Calculations on the reaction B-N + H2O → B-OH + H-N of one molecule with one B-N bond in amorphous SiBCN with 8% H (modelled as Si28B24N54C8H10) (at one 1.44 Å bond picked for a low product, with the attacked B bonded to 2 N and 1 C, and the leaving N to 1 H and 2 B at angles of 104° and 114° to the bond) with r2SCAN+rVV10 (remark: barely checked against measurements; the glass is a bond-switching model; this glass's gap and easiest reactions may be those of defects; probably about 0.2 eV too low, to judge by coupled cluster on molecules) yield a ΔE‡ (relative to the separated gas molecule and glass) of 1.13 eV and an Ea (from the molecule's lowest state next to the bond) of 1.37 eV.